Within PW91, orthorhombic FeMnLiNi [#47] is found to have a net magnetic moment of 1.75 μB per atom.
In the lab, unstrained C (diamond, Fd-3m) shows a highest zone-centre phonon of 1332 cm⁻¹ (single crystal, Raman). rhombohedral graphite (C) [R-3m] (-1% biaxial strain in the (0001) plane) was studied in r2SCAN+rVV10 (remark: without LO-TO splitting), where its highest zone-center phonon frequency equals 1650 cm⁻¹.